Calculated properties

We ran HSE06 hybrid DFT on the beryllium–hydrogen complex ($\mathrm{Be_{B}}$–$\mathrm{H_{i}}$) in zinc blende BN (charge -1, spin 1/2, about C3v symmetry, nucleus: B with 4 N at 1.54 to 1.59 Å and 1 H at 1.62 Å, 1.62 Å from the atom with the most spin, mean of 3 alike) (remark: this charge is never the stable one; in a test radical the isotropic part was over 25% off the all-electron value) and found that its principal ¹¹B hyperfine value (smallest in size) is -1.34 MHz, its principal ¹¹B hyperfine value (middle in size) is -1.68 MHz, its principal ¹¹B hyperfine value (largest in size) is 6.05 MHz and its core-polarization part of the isotropic ¹¹B hyperfine coupling is 1.24 MHz.
When the boron–vacancy complex ($\mathrm{B_{Mg}}$–$\mathrm{V_{O}}$) in periclase (MgO) (charge 0, spin 1/2, about Cs symmetry, nucleus: B with 2 O at 1.50 Å and 3 Mg at 2.48 to 2.51 Å, part of the defect and with the most spin) is calculated with HSE06 hybrid DFT (remark: in a test radical the isotropic part was over 25% off the all-electron value), the principal ¹¹B hyperfine value (smallest in size) is 566 MHz, the principal ¹¹B hyperfine value (middle in size) is 574 MHz, the principal ¹¹B hyperfine value (largest in size) is 662 MHz and the core-polarization part of the isotropic ¹¹B hyperfine coupling is -16.9 MHz.
We ran HSE06 hybrid DFT on the boron–manganese complex ($\mathrm{B_{Ga}}$–$\mathrm{Mn_{Ga}}$) in hexagonal GaN (charge +2, spin 1, about Cs symmetry, nucleus: B with 3 N at 1.53 Å, part of the defect, 3.64 Å from the atom with the most spin) (remark: in a test radical the isotropic part was over 25% off the all-electron value) and found that its principal ¹¹B hyperfine value (smallest in size) is -0.65 MHz, its principal ¹¹B hyperfine value (middle in size) is -0.68 MHz, its principal ¹¹B hyperfine value (largest in size) is 0.97 MHz and its core-polarization part of the isotropic ¹¹B hyperfine coupling is -0.05 MHz.